First-principles data

Within HSE12, a (11$\bar{2}$0) slab of ordered Hf$_{0.5}$Ti$_{0.5}$N [#194] (4.6 Å film) is found to have a density of states within about 0.2 eV of the Fermi energy of 0.281 states/eV per atom.
Within N12, a (0 1 0) slab of Ag5 Ca6 Ir1 [#65] (7.6 Å film) is found to have a calculated band gap of 0.00 eV.